1. scandium(III) telluride (Fdd2, No. 43): r²SCAN+rVV10 formation energy from the elements -1.35 eV atom⁻¹
2. BaAu2Zn2 (I4/mmm, No. 139): r2SCAN meta-GGA formation energy from the elements -0.54 eV atom⁻¹
3. Zr3CoN (Cmcm, No. 63): r2SCAN meta-GGA formation energy from the elements -0.96 eV atom⁻¹
4. KNpMoO6 (P-31c, No. 163): r2SCAN meta-GGA formation energy from the elements -2.52 eV atom⁻¹
5. Sr2AmTaO6 (P21/c, No. 14): r2SCAN meta-GGA formation energy from the elements -3.26 eV atom⁻¹
6. δ-aluminum oxyhydroxide (Pmn21, No. 31): r2SCAN meta-GGA formation energy from the elements -2.47 eV atom⁻¹ [lab value: Al2O3(H2O) (boehmite, Cmcm): formation enthalpy -1975.4 kJ/mol, or -2.5592 eV/atom (298 K)]
7. Cr(SeO3)F (P-1, No. 2): r²SCAN+U formation energy from the elements -1.78 eV atom⁻¹
8. Ba6AgAu5 (Immm, No. 71): r2SCAN meta-GGA formation energy from the elements -0.67 eV atom⁻¹
9. Ca2BN (C2/m, No. 12): r²SCAN+rVV10 formation energy from the elements -0.85 eV atom⁻¹
10. MgCdSnCl6 (P-31c): r²SCAN+rVV10 formation energy from the elements -1.59 eV atom⁻¹
11. V2FeB2 (Immm): r2SCAN meta-GGA formation energy from the elements -0.61 eV atom⁻¹
12. Rb6OBr4 (R-3c, No. 167): r²SCAN+rVV10 formation energy from the elements -1.77 eV atom⁻¹
13. Sr13Al14 (C2/m, No. 12): r2SCAN meta-GGA formation energy from the elements -0.24 eV atom⁻¹
14. BiTaF8 (P21/m, No. 11): r²SCAN+rVV10 formation energy from the elements -3.15 eV atom⁻¹
15. Ca5PtAg2 (Pbam, No. 55): r2SCAN meta-GGA formation energy from the elements -0.45 eV atom⁻¹
16. MgAl2SnO6 (R3, No. 146): r2SCAN meta-GGA formation energy from the elements -2.77 eV atom⁻¹